We ran r2SCAN+D3(BJ)-ATM on Ir<sub>4</sub>P<sub>4</sub>Te<sub>3</sub>S (R3, rhombohedral) and found that its average high-frequency dielectric constant is 15.48 and its n<sub>∞</sub> (orientational average) is 3.934. We ran r2SCAN+D3(BJ) on Au<sub>2</sub>AsPSe<sub>8</sub> (C2, monoclinic) (remark: doubtful) and found that its average high-frequency dielectric constant is 11.33 and its n<sub>∞</sub> (orientational average) is 3.366. When YAgSe<sub>2</sub> (P-42<sub>1</sub>m, tetragonal) is calculated with DFT-PBEsol (remark: doubtful), the average high-frequency dielectric constant is 9.606 and the n<sub>∞</sub> (orientational average) is 3.099. We ran DFT-r2SCAN on NaGaSe<sub>2</sub> (I4/mcm, tetragonal) and found that its average high-frequency dielectric constant is 5.817, its n<sub>∞</sub> (orientational average) is 2.412 and its Δn (n<sub>e</sub> − n<sub>o</sub>) is 0.346. We ran DFT-PBEsol on ZnCd5S4Se2 (Cm) (remark: doubtful) and found that its average high-frequency dielectric constant is 6.732 and its n<sub>∞</sub> (orientational average) is 2.595. We ran DFT-r2SCAN on Li<sub>4</sub>AuI<sub>2</sub>Cl (P2/m, monoclinic) and found that its average high-frequency dielectric constant is 4.680 and its n<sub>∞</sub> (orientational average) is 2.163. We ran DFT-PBEsol on CdMg<sub>2</sub>S<sub>3</sub> (Cc, monoclinic) and found that its average high-frequency dielectric constant is 4.717 and its n<sub>∞</sub> (orientational average) is 2.172. When gallium monoxide (Imm2, orthorhombic) (+1% axial strain in the [010] direction) is calculated with BLYP, the average high-frequency dielectric constant is 4.391 and the n<sub>∞</sub> (orientational average) is 2.095. When LaPbO<sub>2</sub>Br (I4mm, tetragonal) is calculated with DFT (LDA), the average high-frequency dielectric constant is 4.969, the n<sub>∞</sub> (orientational average) is 2.229 and the Δn (n<sub>e</sub> − n<sub>o</sub>) is -0.107. We ran DFT-PBEsol on CsAuCaTe2 (Cmme) and found that its average high-frequency dielectric constant is 5.528 and its n<sub>∞</sub> (orientational average) is 2.351. When Li<sub>2</sub>BeZnSb<sub>2</sub> (P-4m2, tetragonal) is calculated with DFT-PBEsol (remark: doubtful), the average high-frequency dielectric constant is 12.72, the isotropic average of the lattice thermal conductivity tensor at 300 K is 4.688 W/mK, the lattice contribution to the thermal conductivity normal to the c axis at 300 K is 4.918 W/mK, the c-axis component of the lattice thermal conductivity tensor at 300 K is 4.227 W/mK, the direction-averaged lattice contribution to the thermal conductivity at 300 K with every element isotopically pure is 4.747 W/mK and the n<sub>∞</sub> (orientational average) is 3.566. We ran DFT-PBEsol on Na<sub>2</sub>LaBiTe<sub>4</sub> (P2/m, monoclinic) and found that its average high-frequency dielectric constant is 9.942 and its n<sub>∞</sub> (orientational average) is 3.153. When Na<sub>2</sub>PbGeTe<sub>2</sub>Se<sub>2</sub> (Fmm2, orthorhombic) is calculated with DFT-PBEsol (remark: doubtful), the average high-frequency dielectric constant is 11.40 and the n<sub>∞</sub> (orientational average) is 3.376. When Ga2Al2BP5 (R3m) (+1% biaxial strain in the (10-10) plane) is calculated with DFT-PBEsol (remark: doubtful), the average high-frequency dielectric constant is 9.823 and the n<sub>∞</sub> (orientational average) is 3.134. We ran DFT-PBEsol on HgMg<sub>3</sub>Te<sub>4</sub> (P-43m, cubic) (remark: doubtful) and found that its average high-frequency dielectric constant is 7.206 and its n<sub>∞</sub> (orientational average) is 2.684. When Na<sub>2</sub>LiGaI<sub>4</sub> (I4/mmm, tetragonal) is calculated with DFT-PBEsol, the average high-frequency dielectric constant is 5.168, the n<sub>∞</sub> (orientational average) is 2.273 and the Δn (n<sub>e</sub> − n<sub>o</sub>) is -0.212. We ran DFT-PBEsol on MgCd<sub>4</sub>S<sub>2</sub>Se<sub>3</sub> (R3m, rhombohedral) (remark: doubtful) and found that its average high-frequency dielectric constant is 6.732 and its n<sub>∞</sub> (orientational average) is 2.595. When Ba<sub>2</sub>AgP (R-3m, rhombohedral) is calculated with DFT-PBEsol (remark: doubtful), the average high-frequency dielectric constant is 11.17 and the n<sub>∞</sub> (orientational average) is 3.342. When 15R-zinc sulfide (biaxially strained by +1.6% in the (0001) plane) is calculated with EV93, the average high-frequency dielectric constant is 5.266, the n<sub>∞</sub> (orientational average) is 2.295 and the Δn (n<sub>e</sub> − n<sub>o</sub>) is -0.004. As measured, unstrained ZnS (cubic, F-43m) has a refractive index of 2.4 (at 632 nm, 298 K). As measured, unstrained ZnS (wurtzite, P63mc) has a size of the birefringence of 0.004 (single crystal, at 1400 nm). As measured, unstrained ZnS (zincblende, F-43m) has an electronic permittivity of 5.105 (polycrystal, CVD multispectral grade, high-frequency limit). When Zn<sub>4</sub>Se<sub>2</sub>STe (I-42m, tetragonal) is calculated with DFT-PBEsol (remark: doubtful), the average high-frequency dielectric constant is 7.592 and the n<sub>∞</sub> (orientational average) is 2.755. When PbHg<sub>2</sub>MgS<sub>4</sub> (I-4, tetragonal) is calculated with DFT-PBEsol, the average high-frequency dielectric constant is 7.258 and the n<sub>∞</sub> (orientational average) is 2.694. We ran DFT-PBEsol on K<sub>4</sub>Li<sub>4</sub>TeSe<sub>3</sub> (Pm, monoclinic) and found that its average high-frequency dielectric constant is 4.435 and its n<sub>∞</sub> (orientational average) is 2.106. We ran DFT-PBEsol on wurtzite cadmium telluride (remark: doubtful) and found that its average high-frequency dielectric constant is 8.665 and its n<sub>∞</sub> (orientational average) is 2.944. Experimentally, CdTe (F-43m) has an electronic permittivity of 7.13. Experimentally, CdTe (phase not stated) has a refractive index of 2.6593 (at 6000 nm, 80 K). When Al<sub>2</sub>GaPO<sub>7</sub> (Cm, monoclinic) is calculated with DFT-r2SCAN, the average high-frequency dielectric constant is 2.912 and the n<sub>∞</sub> (orientational average) is 1.706.